| Formula | Space group | System | Functional | Remark | Sr 3d binding energy minus that of strontium substituting for hafnium in charge state -2 [eV] |
|---|---|---|---|---|---|
| monoclinic HfO2 | P21/c | Sr on Hf's site next to Zr on Hf's site, charge -2, atom: Sr with 7 O at 2.27 to 2.46 Å, part of the defect | HSE06 ΔSCF on r2SCAN geometries | such values missed their lab check, which had only other elements | 0.04 |